Simulation summary

Task: estimate the DFT-LDA result for WReSnSe6 (Cm) (+1% (001) biaxial strain) (remark: doubtful).
Answer: average DOS within approximately ±0.2 eV of the Fermi level 0.347 states/eV per atom

Q: What does MS2 give for NbMo (Pm-3m) (constrained to the WMo lattice)?
A: The average DOS within approximately ±0.2 eV of the Fermi level is 0.540 states/eV per atom and the mean carrier speed at the Fermi energy is 9.093 10⁵ m/s.

Q: What does DFT (PBE) give for ordered W0.8Mo0.2N (P-6m2) (remark: doubtful)?
A: The average DOS within approximately ±0.2 eV of the Fermi level is 0.560 states/eV per atom.

Q: What does DFT-LDA give for CoPd3Ni2Si3 (P3m1)?
A: The average DOS within approximately ±0.2 eV of the Fermi level is 0.430 states/eV per atom.

Task: estimate the vdW-DF-cx result for RuTiCN (P63mc) (under an applied pressure of 6 GPa).
Answer: average DOS within approximately ±0.2 eV of the Fermi level 0.445 states/eV per atom

Q: What does DFT (PBEsol) give for W5Mo3 (P2) (at 16 GPa)?
A: The average DOS within approximately ±0.2 eV of the Fermi level is 0.498 states/eV per atom.

Q: What does RPBE give for PtPd2Ni3Si3 (Amm2) (+1.12% shear deformation between [010] and [001])?
A: The average DOS within approximately ±0.2 eV of the Fermi level is 0.253 states/eV per atom.

Task: estimate the r2SCAN meta-GGA result for a sheet of NbSnS4.
Answer: average DOS within approximately ±0.2 eV of the Fermi level 0.433 states/eV per atom

Task: estimate the rev-vdW-DF2 result for PbGe2C (P3m1) (at 4 GPa).
Answer: average DOS within approximately ±0.2 eV of the Fermi level 0.455 states/eV per atom and mean carrier speed at the Fermi energy 7.284 10⁵ m/s

Q: What does DFT-LDA give for Heusler MnFe2Si (+1% axial strain in the [111] direction)?
A: The average DOS within approximately ±0.2 eV of the Fermi level is 0.976 states/eV per atom, the mean carrier speed at the Fermi energy is 1.381 10⁵ m/s, the spin polarization around the Fermi energy is 97.64 % and the maximum spin magnetic moment on a single atom is 2.753 μ_B.

Q: What does GFN1-xTB (tight binding) give for Si5CGe4 (R3m) (+3% (0001) biaxial strain)?
A: The average DOS within approximately ±0.2 eV of the Fermi level is 0.053 states/eV per atom, the strain-induced change in total energy is 21.26 meV per atom and the average in-plane normal stress (+ tensile, − compressive) is 5.244 GPa.

Q: What does DFT (PBEsol) give for InTe2 (P-3m1)?
A: The average DOS within approximately ±0.2 eV of the Fermi level is 0.579 states/eV per atom.

Q: What does rev-vdW-DF2 give for TiMoS2Te2 (P-6m2) (+0.5% (0001) biaxial strain)?
A: The average DOS within approximately ±0.2 eV of the Fermi level is 0.691 states/eV per atom, the strain-induced change in total energy is 0.321 meV per atom and the average in-plane normal stress (+ tensile, − compressive) is 0.598 GPa.

Q: What does DFT (PBE) give for D022 VAl3 (I4/mmm) (remark: doubtful)?
A: The average DOS within approximately ±0.2 eV of the Fermi level is 0.198 states/eV per atom.

Task: estimate the rSCAN result for Sb (Pm-3m) (under an applied pressure of 1.5 GPa).
Answer: average DOS within approximately ±0.2 eV of the Fermi level 0.466 states/eV per atom and mean carrier speed at the Fermi energy 16.20 10⁵ m/s

Task: estimate the DFT (PBE) result for a sheet of TaMoS4.
Answer: average DOS within approximately ±0.2 eV of the Fermi level 0.439 states/eV per atom

Task: estimate the LAK result for CdAs (P63mc).
Answer: average DOS within approximately ±0.2 eV of the Fermi level 0.519 states/eV per atom and mean carrier speed at the Fermi energy 6.427 10⁵ m/s

Task: estimate the DFT (PBEsol) result for ZnFeO2 (P4/mmm).
Answer: average DOS within approximately ±0.2 eV of the Fermi level 0.464 states/eV per atom, mean carrier speed at the Fermi energy 3.999 10⁵ m/s, spin polarization around the Fermi energy -56.16 % and maximum spin magnetic moment on a single atom 2.449 μ_B

Task: estimate the DFT-LDA result for ordered Hf0.4Zr0.2Ti0.4N (Imm2) (-1.6% (100) biaxial strain).
Answer: average DOS within approximately ±0.2 eV of the Fermi level 0.351 states/eV per atom, strain-induced change in total energy 10.56 meV per atom and average in-plane normal stress (+ tensile, − compressive) -10.38 GPa

Task: estimate the AM05 result for RuNiSi4 (P4/mmm).
Answer: average DOS within approximately ±0.2 eV of the Fermi level 0.344 states/eV per atom

Task: estimate the PBE+D3(BJ) result for InAlO3 (Pm-3m) (under an applied pressure of 9 GPa).
Answer: average DOS within approximately ±0.2 eV of the Fermi level 0.218 states/eV per atom

Q: What does DFT (PBEsol) give for rock-salt SnAs (Fm-3m) (+2.4% shear strain between [110] and [001]) (remark: doubtful)?
A: The average DOS within approximately ±0.2 eV of the Fermi level is 0.332 states/eV per atom.

Q: What does r2SCAN meta-GGA give for ordered Hf0.25Zr0.5Ti0.25N (Pmm2)?
A: The average DOS within approximately ±0.2 eV of the Fermi level is 0.281 states/eV per atom.

Q: What does DFT-LDA give for a two-dimensional structure of MoTe2 (-0.75% in-plane uniaxial strain perpendicular to the shortest lattice vector) (remark: doubtful)?
A: The average DOS within approximately ±0.2 eV of the Fermi level is 0.180 states/eV per atom.

Q: What does TPSS give for MnCoS2 (R-3m) (+2% axial strain along [0001] at fixed cross-section)?
A: The average DOS within approximately ±0.2 eV of the Fermi level is 0.530 states/eV per atom, the mean carrier speed at the Fermi energy is 4.287 10⁵ m/s, the spin polarization around the Fermi energy is 0.80 % and the maximum spin magnetic moment on a single atom is 3.996 μ_B.

Q: What does DFT (PBE) give for Fe2Mn (I4/mmm) (-4.5% axial strain in the [110] direction) (remark: doubtful)?
A: The average DOS within approximately ±0.2 eV of the Fermi level is 1.011 states/eV per atom, the mean carrier speed at the Fermi energy is 3.321 10⁵ m/s, the spin polarization around the Fermi energy is -5.08 % and the maximum spin magnetic moment on a single atom is 1.649 μ_B.

Task: estimate the DFT (PBEsol) result for NbPtNi (Imm2).
Answer: average DOS within approximately ±0.2 eV of the Fermi level 0.691 states/eV per atom and mean carrier speed at the Fermi energy 4.511 10⁵ m/s

Q: What does DFT (PBEsol) give for TaWC2 (P4/mmm) (-0.75% (001) biaxial strain)?
A: The average DOS within approximately ±0.2 eV of the Fermi level is 0.389 states/eV per atom, the mean carrier speed at the Fermi energy is 8.452 10⁵ m/s and the average in-plane normal stress (+ tensile, − compressive) is -7.461 GPa.

Task: estimate the DFT (PBEsol) result for CSi3 (P-4m2).
Answer: average DOS within approximately ±0.2 eV of the Fermi level 0.152 states/eV per atom and mean carrier speed at the Fermi energy 4.044 10⁵ m/s

Task: estimate the WC result for CuMgS2 (C2/m).
Answer: average DOS within approximately ±0.2 eV of the Fermi level 0.424 states/eV per atom and mean carrier speed at the Fermi energy 4.425 10⁵ m/s

Q: What does DFT (PBEsol) give for BaHgPb (C2/m)?
A: The average DOS within approximately ±0.2 eV of the Fermi level is 0.236 states/eV per atom.

Q: What does rSCAN give for a two-dimensional structure of ordered NiSe0.5Te0.5 (+2.4% uniaxial strain along the shortest lattice vector, other dimensions fixed)?
A: The average DOS within approximately ±0.2 eV of the Fermi level is 0.846 states/eV per atom.